Simulation summary

With hybrid DFT (HSE06), we obtain for V_O defect in the interface region of a-Al2O3 on a-SiO2 (distance to interface 1 = 2.6 Å, in a-Al2O3, Al coordination number 3) (remark: one site in one model; one charge is only metastable; the glass itself may hold the carrier; this method missed its lab check) a transition level above valence band of amorphous Al2O3 (0/-1) of 5.98 eV, a transition level below conduction band of amorphous Al2O3 (0/-1) of -0.55 eV, a transition level above valence band of amorphous SiO2 (0/-1) of 6.50 eV and a transition level below conduction band of amorphous SiO2 (0/-1) of 0.97 eV.